First-principles data

Si, point defect In_Si, charge 0, spin 1/2, about Cs symmetry, nucleus: Si with 4 Si at 2.35 to 2.36 Å, 3.71 Å from the atom with the most spin, mean of 2 alike by DD-PBE0 on HSE06 geometries (remark: the cell is far too small for this state) -> atomic spin population (Voronoi partitioning) 0.024 electrons